crystal	symmetry	system	functional	remark	result
CdTe	-	vacancy–Ag complex (VTe–AgCd), charge +1, atom: Ag with 3 Te at 2.71 Å, part of the defect	r2SCAN	-	Bader charge of Ag (ground state) 0.12 e
interstitial Ag in fluorinated silica glass (SiOF) containing 7% F	-	q = +1, mean over supercells	r2SCAN	the glass is a bond-switching model	Bader charge of Ag (at the transition state of migration) 0.78 e; net spin moment (at the transition state of migration) 0.0 μB; distance from Ag to its nearest atom (at the transition state of migration) 2.34 Å; strain energy of the glass (at the transition state of migration) 0.39 eV
hexagonal B₂Zr	P6/mmm	vacancy-mediated migration of Ag, replacing zirconium, with a zirconium-site vacancy as its partner	r2SCAN	-	Bader charge of Ag (in the lowest state) 0.25 e; magnetic moment of Ag (in the lowest state) 0 μB; relaxation volume (in the lowest state) -2.5 Å³; shortest Ag-B distance (in the lowest state) 2.38 Å; shortest Ag-Zr distance (in the lowest state) 2.96 Å
tetragonal Al₃Nb	I4/mmm	vacancy-mediated migration of Ag, replacing aluminum, with an aluminum-site vacancy as its partner	r2SCAN	-	Bader charge of Ag (in the lowest state) -1.42 e; magnetic moment of Ag (in the lowest state) 0 μB; relaxation volume (in the lowest state) 1.0 Å³; shortest Ag-Al distance (in the lowest state) 2.68 Å; shortest Ag-Nb distance (in the lowest state) 2.94 Å
orthorhombic Si₂Ti	Cmcm	vacancy-mediated migration of Ag, substituting for Si, with an Si vacancy partner, cell setting a < c < b	r2SCAN	-	Bader charge of Ag (in the lowest state) -0.57 e; magnetic moment of Ag (in the lowest state) 0 μB; relaxation volume (in the lowest state) 2.4 Å³; shortest Ag-Si distance (in the lowest state) 2.53 Å; shortest Ag-Ti distance (in the lowest state) 2.75 Å
TaN	P-6m2	added Ag atom, having taken the site of one N, which it pushed off	r2SCAN	-	Bader charge of Ag -0.65 e; magnetic moment of Ag 0.09 μB; relaxation volume 26.6 Å³; shortest Ag-N distance 2.00 Å; shortest Ag-Ta distance 2.42 Å
RuSi	Pm-3m	Ag migration by the vacancy mechanism, on Ru's site, paired with a vacancy of Ru	r2SCAN	-	Bader charge of Ag (in the lowest state) -0.31 e; magnetic moment of Ag (in the lowest state) 0 μB; relaxation volume (in the lowest state) 2.2 Å³; shortest Ag-Si distance (in the lowest state) 2.62 Å; shortest Ag-Ru distance (in the lowest state) 2.88 Å
cubic Al₂Pt	Fm3̄m	Ag at the Pt position (AgPt)	r2SCAN	-	Bader charge of Ag -2.60 e; magnetic moment of Ag 0 μB; relaxation volume 4.2 Å³; shortest Ag-Al distance 2.64 Å